DFT results

With r2SCAN+rVV10, we obtain for H2 adsorbed on wurtzite CoO(0001) with 5.7 bridging OH per nm² (a model of cobalt's native oxide), carrying the product of MoOF4 → MoOF3* + F* (A = 1.40 nm² per cell) (remark: the precursor's own reaction is doubtful) a shortest distance from the molecule's H to the surface's F of 2.37 Å and a net Bader charge of the adsorbed molecule of 0.00 e.